DFT results

| Formula | System | Method | Remark | Result |
|---|---|---|---|---|
| (111)-oriented bixbyite In2O3 with a bare surface | C atom (in C2H3O2; bonded to 2 O and C) of reacted acetic acid (split into C2H3O2 (on In) and H (on O)), 0.56 nm⁻² coverage | r²SCAN on r²SCAN+rVV10 geometries | other products may be lower; less sure, as electrons probably drifted into a level that the hole pulls down | Bader charge of C with the core hole (hole charge included) 0.44 e; number of electrons gained by the adsorbate on core-hole formation from Bader analysis, which overestimates the charge transfer 0.31 |
| CH3C(O)2CHC(CH2)O adsorbed on Mo(110) | - | optB88-vdW//rev-vdW-DF2 | the same calculation in rev-vdW-DF2 missed its lab check | formation energy taking CH4(g), H2O(g) and H2(g) as reference states 1.77 eV |
| clean (100) surface of TiN | reaction Ru(chd)(CO)3 → C9H7O3Ru* + H* (by C-H scission, on the surface's metal atoms; Ru(chd)(CO)3 = tricarbonyl(1,3-cyclohexadiene)ruthenium) at a full inhibitor layer of pyridine (bound by pyridine → C5H4N* + ½ H2; 4.5 per nm²), at a gas pressure of 10 Pa, in a 1.78 nm² simulation cell | transition-state theory on rev-vdW-DF2//r²SCAN+rVV10 | not checked against measurements; from a constrained structure, not a true saddle; its electronic state is in doubt; with estimated vibrations | log k (base 10, k in s⁻¹) for the surface reaction from the adsorbed state at 250 °C -21.3 |
| SiO2 on (001)-oriented Si | Si dangling bond (backed by three Si, a model of the Pb1 centre) with added H near the interface, in the silicon, 0.7 Å away from interface 2 | r²SCAN | one site in one model; shallow levels aren't counted; a lower structure may be missing | stable charge state throughout the Si band gap 0.00 e |